First-principles data

diffusion of Ge along the fcc Al Σ5 (210)[001] symmetric tilt GB | DFT-PBEsol (remark: the same calculation in r2SCAN missed its lab check) | segregation energy from its most stable site in bulk Al (negative if bound): -0.30 eV